DFT results

With r2SCAN+rVV10, we obtain for Fe_5/α-cristobalite SiO2(101) with 4.9 single Si–OH groups per nm² (lowest-lying isomer found, unreacted with the support) (remark: this method missed its lab check; may include a change of the surface itself; rests on an intact structure that is metastable against reacting with the surface) a single-atom removal energy, referenced to an isolated adatom on the surface of 2.73 eV.